First-principles data

At the DFT (LDA) level, the (110) face of zirconium titanium carbide ZrTi₂C₃ (space group No. 139) (8.9 Å film) shows a work function of 4.42 eV.
According to r2SCAN+SOC, the (100) face of Ca₂Pt₂In intermetallic (space group No. 15) (19.3 Å film) (remark: doubtful: it includes the strain energy of another functional's geometry) has a surface energy of 1.12 J/m².
According to DFT-PBEsol, the (112̄0) face of Ba₅Sr₂ intermetallic (space group No. 166) (6.8 Å film) has a density of states within about 0.2 eV of the Fermi level of 1.333 states/eV per atom.
At the DFT-HSE06 level, Zr₆TiBi₂ intermetallic (space group No. 189) shows an elastic constant C33 of 111.4 GPa, an elastic constant C44 of 68.70 GPa and a Poisson's ratio (Hill average) of 0.297.
According to DFT-HSE06, normal spinel MgAl₂O₄ has a theoretical widest gap near the Fermi level of 7.210 eV and a theoretical gap between filled and empty levels of 7.210 eV.
According to DFT-r2SCAN, the neutral S self-interstitial (Sᵢ) in barium niobium sulfide Ba₃Nb₂S₇ (space group No. 139) (24-atom cell) has a largest shift of a host atom of 1.755 Å.
At the DFT-HSE06 level, K₄Pd₂Te₃Se (space group No. 8) shows a mean distance from Se to its 2 nearest neighbours of 2.540 Å and a mean distance from Te to its 2 nearest neighbours of 2.638 Å.
According to r2SCAN+SOC, the (100) face of IrCuZnGa intermetallic (space group No. 119) (9.5 Å film) has a density of states within about 0.2 eV of the Fermi level of 0.332 states/eV per atom.
At the DFT-PBEsol level, Pb₄Zn₃SnSe₄Te₄ (space group No. 12) shows a density of states within about 0.4 eV of the Fermi level of 0.178 states/eV per atom.
At the DFT-HSE06 level, Pt substituting for Ag (14-fold site) in Sc4ZrAg3 (space group P4/mmm) (1 in 12) shows a density of states within about 0.4 eV of the Fermi level of 0.754 states/eV per atom.
According to DFT-r2SCAN, a Ge-on-Si substitution (Ge_{Si}) in Hf₄SiN₂ (space group No. 63) (1 in 4) has a density of states within about 0.4 eV of the Fermi level of 0.349 states/eV per atom.
At the DFT-HSE06 level, LaCo₂Ga₅ intermetallic (space group No. 71) shows a volume of 16.8 Å³ per atom.
At the DFT-HSE06 level, a Sb-on-Ti substitution (Sb_{Ti}) in rubidium copper titanium sulfide Rb₂Cu₂TiS₄ (space group No. 132) (1 in 4) (remark: doubtful: it includes the strain energy of another functional's geometry) shows a substitution energy of 5.98 eV.
According to DFT-r2SCAN, InAl₄N₂P₃ (space group No. 8) has a volume of 17.2 Å³ per atom.
According to PET-OMAD-S+D3(BJ) (machine-learned potential), ordered In₀.₇₅Ga₀.₂₅Se (space group No. 8) has a lowest optical phonon at the zone centre (negative if imaginary) of 21.41 cm⁻¹.
According to DFT-PBEsol, the (100) face of niobium nickel silicide NbNiSi₂ (space group No. 129) (3.5 Å film) has a magnetic moment of 0.00 μB per atom.
According to MACE-MPA-0 (machine-learned potential), a neutral Hf vacancy defect (Vac_{Hf}) (4-fold site) in scandium hafnium niobium oxide ScHf₂NbO₈ (space group No. 82) (24-atom cell, from the pure elements) has a formation energy of 15.87 eV.
At the DFT-PBEsol level, the zirconium titanium nitride Zr₃Ti₄N₇ (space group No. 166) shows a formation energy of -1.88 eV per atom.
According to DFT-r2SCAN, the scandium indium sulfide Sc₂InS (space group No. 160) has a volume of 21.0 Å³ per atom.
According to PBEsol+DMFT, a Co-on-vanadium substitution (Co_{V}) in α-Sr₂VO₄ (1 in 5) has a largest lasting moment of a d shell in the paramagnet of 2.720 μB and a largest instantaneous moment of a d shell of 2.776 μB.
At the DFT-HSE06 level, a La-on-Y substitution (La_{Y}) in Y₂Pt₃Cu intermetallic (space group No. 194) (1 in 12) shows a substitution energy of 0.39 eV.
At the DFT-r2SCAN level, a neutral Hf vacancy defect (Vac_{Hf}) (site 3 of 3) in hafnium germanide Hf₁₀Ge₇ (space group No. 162) (34-atom cell) shows a density of states within about 0.4 eV of the Fermi level of 0.528 states/eV per atom.
According to DFT-r2SCAN, the (100) face of MgNi₆In₅ intermetallic (space group No. 12) (19.6 Å film) has a work function of 4.59 eV.
At the r2SCAN+SOC level, Ga substituting for Sn in Pd6SnBi2 (space group Cm) (1 in 4) shows a density of states within about 0.4 eV of the Fermi level of 0.380 states/eV per atom.